Simulation summary

An O atom (of a hydroxyl; neighbours Ga at 1.96 Å (which has 5 O), Zn at 2.00 Å (4 O); H at 0.976 Å; 0.98 Å from the defect) at interstitial H (charge +1; as a hydroxyl; nearest metals Ga at 2.4 Å, Zn at 2.6 Å, Zn at 2.6 Å, Ga at 2.8 Å and Zn at 3.1 Å) in In-Ga-Zn oxide (amorphous, 1:3:6 metal atomic ratio) was studied in LAK on r2SCAN geometries (remark: such values missed their lab check; a learned potential made the glass), where its ¹⁷O QCC (C_Q) equals -6.04 MHz and its asymmetry parameter η of the electric field gradient tensor equals 0.50.
Within LAK on r2SCAN geometries, an O atom (bonded to 1 In and 2 Ga; 2.62 Å from the defect) at an O vacancy holding two H (charge 0; as two H on metals; the missing O was bonded to 1 In and 2 Ga; nearest metals Ga at 2.0 Å, Ga at 2.1 Å, In at 2.4 Å, In at 2.9 Å and Ga at 3.6 Å) in In-Ga-O in the amorphous phase (In:Ga at. ratio 2:1) (remark: such values missed their lab check; a learned potential made the glass) is found to have a ¹⁷O QCC (C_Q) of 5.57 MHz.
Within r2SCAN, an O atom (neighbours Ga at 1.77 Å (which has 4 O), Zn at 1.97 Å (3 O), Zn at 2.01 Å (5 O); 2.84 Å from the defect) at interstitial H (charge -1; as H on metal; nearest metals Zn at 1.7 Å, Zn at 1.7 Å, Zn at 3.2 Å, Ga at 3.3 Å and Ga at 3.3 Å) in Ga-Zn-O in the amorphous phase (Ga:Zn at. ratio 1:1) (remark: such values missed their lab check; a learned potential made the glass; usually not the lowest form at this charge; the sign means little, as η is near 1) is found to have a ¹⁷O QCC (C_Q) of -3.33 MHz and an asymmetry parameter η of the electric field gradient tensor of 0.96.
Within HSE06 on r2SCAN geometries, an O atom (bonded to 4 In; 3.95 Å from the defect) at interstitial H (charge -1; as a hydroxyl; nearest metals Ga at 2.3 Å, Zn at 2.5 Å, In at 2.6 Å, Ga at 3.1 Å and In at 3.1 Å) in In-Ga-Zn oxide (amorphous, 2:3:1 metal atomic ratio) (remark: such values missed their lab check; a learned potential made the glass; metals trap two of the electrons, and in HSE06 such forms are almost never as stable as charge +1; includes a lasting rearrangement of the glass; the sign means little, as η is near 1) is found to have a ¹⁷O QCC (C_Q) of 3.52 MHz.
Within r2SCAN, an O atom (bonded to 3 Ga at 1.86 to 1.90 Å) in In-Ga-O in the amorphous phase (In:Ga at. ratio 1:5) (defect-free, melt-quenched sample 6) (remark: such values missed their lab check; a learned potential made the glass) is found to have a ¹⁷O QCC (C_Q) of 5.05 MHz and an asymmetry parameter η of the electric field gradient tensor of 0.59.
Within LAK on r2SCAN geometries, an O atom (neighbours Ga at 1.96 Å (which has 5 O), Ga at 1.98 Å (5 O), In at 2.23 Å (5 O), In at 2.29 Å (5 O); 3.21 Å from the defect) at interstitial H (charge -1; as H on metal; nearest metals Ga at 1.8 Å, In at 2.1 Å, In at 2.4 Å, In at 3.3 Å and Ga at 3.5 Å) in amorphous In-Ga oxide (In:Ga = 1:2) (remark: such values missed their lab check; a learned potential made the glass; usually not the lowest form at this charge; includes a lasting rearrangement of the glass) is found to have a ¹⁷O QCC (C_Q) of -1.97 MHz and an asymmetry parameter η of the electric field gradient tensor of 0.37.
An O atom (bonded to 1 In and 2 Zn; 3.46 Å from the defect) at an O vacancy holding one H (charge +1; as H on metal; the missing O was bonded to 3 In and 1 Zn; nearest metals In at 2.0 Å, Zn at 2.2 Å, In at 2.2 Å, In at 2.7 Å and Zn at 3.3 Å) in amorphous In-Zn oxide (In:Zn = 2:1) was studied in HSE06 on r2SCAN geometries (remark: such values missed their lab check; a learned potential made the glass), where its ¹⁷O QCC (C_Q) equals 2.49 MHz.
An O atom (bonded to 3 In and 1 Zn; 3.32 Å from the defect) at an O vacancy with one H 2.5 Å away (charge -1; as H on metal; the missing O was bonded to 2 In, 1 Ga and 1 Zn; the metals nearest to the vacant site are In at 1.8 Å, In at 1.9 Å, In at 2.7 Å, In at 3.3 Å and Ga at 3.6 Å) in In-Ga-Zn oxide (amorphous, 5:1:3 metal atomic ratio) was studied in HSE06 on r2SCAN geometries (remark: such values missed their lab check; a learned potential made the glass; it may ionize in a larger cell; metals trap two of the electrons, and in HSE06 such forms are almost never as stable as charge +1), where its ¹⁷O QCC (C_Q) equals -1.96 MHz.
An O atom (bonded to 1 In and 2 Ga; 3.90 Å from the defect) at interstitial H (charge -1; as H on metal; nearest metals In at 1.8 Å, In at 1.9 Å, Ga at 2.9 Å, Ga at 3.0 Å and Ga at 3.1 Å) in In-Ga-Zn oxide (amorphous, 3:2:1 metal atomic ratio) was studied in r2SCAN (remark: such values missed their lab check; a learned potential made the glass; usually not the lowest form at this charge; includes a lasting rearrangement of the glass; the sign means little, as η is near 1), where its ¹⁷O QCC (C_Q) equals 4.69 MHz and its asymmetry parameter η of the electric field gradient tensor equals 0.95.
An O atom (bonded to 3 Ga and 1 Zn; to 2 Ga and 1 Zn without the defect; 2.57 Å from the defect) at an O vacancy with one H 2.4 Å away (charge -1; as H on metal; the missing O was bonded to 2 Ga and 1 Zn; the metals nearest to the vacant site are Ga at 1.5 Å, Zn at 1.7 Å, Ga at 2.1 Å, Ga at 2.6 Å and Ga at 2.9 Å) in Ga-Zn-O in the amorphous phase (Ga:Zn at. ratio 5:1) was studied in HSE06 on r2SCAN geometries (remark: such values missed their lab check; a learned potential made the glass; metals trap two of the electrons), where its ¹⁷O QCC (C_Q) equals 2.16 MHz.
An O atom (bonded to 1 In and 3 Zn; 2.26 Å from the defect) at an O vacancy (charge +2; the missing O was bonded to 2 In and 2 Zn; nearest metals In at 2.4 Å, Zn at 2.5 Å, Zn at 2.7 Å, In at 2.8 Å and Zn at 2.9 Å) in amorphous In-Zn oxide (In:Zn = 1:2) was studied in LAK on r2SCAN geometries (remark: such values missed their lab check; a learned potential made the glass; includes a lasting rearrangement of the glass), where its ¹⁷O QCC (C_Q) equals -1.62 MHz.
An O atom (bonded to 3 Ga; 3.39 Å from the defect) at an O vacancy (charge +2; the missing O was bonded to 4 Ga; nearest metals Ga at 2.1 Å, Ga at 2.1 Å, Ga at 2.3 Å, Ga at 2.4 Å and Ga at 3.1 Å) in amorphous-phase Ga2O3 was studied in HSE06 on r2SCAN geometries (remark: such values missed their lab check; a learned potential made the glass), where its ¹⁷O QCC (C_Q) equals 5.01 MHz.